Within vdW-DF-C09, a sheet of Hf2Zr3S7Se3 is found to have a conduction band minimum below the vacuum level of 5.28 eV.